{"compound": "double perovskite barium nickel tungstate(100) slab", "method": "r2SCAN+U+rVV10", "E_surf [J/m²]": 1.49}
{"compound": "pyrite-type CdSe2", "space_group": "Pa-3", "system": "(201) surface", "method": "r²SCAN", "E_surf [J/m²]": 0.41}
{"compound": "niobium dioxide(011) slab", "space_group": "P2_1/c", "method": "r²SCAN", "E_surf [J/m²]": 1.12}
{"compound": "MgC20N2F28", "space_group": "P-1", "system": "(10-1) surface", "method": "r2SCAN+rVV10", "E_surf [J/m²]": 0.13}
{"compound": "Cu2PbO2(110) slab", "space_group": "C2/c", "method": "r²SCAN", "E_surf [J/m²]": 0.51}
{"compound": "InPd3Zr8(001) slab", "space_group": "P4/mmm", "method": "r²SCAN", "E_surf [J/m²]": 1.50}
{"compound": "ZnTmCsTe3(150) slab", "space_group": "Cmcm", "method": "r2SCAN+rVV10", "E_surf [J/m²]": 0.37}
{"compound": "Zr5NiSn3", "space_group": "P63/mcm", "system": "(0001) surface, no spin", "method": "r²SCAN", "E_surf [J/m²]": 1.53}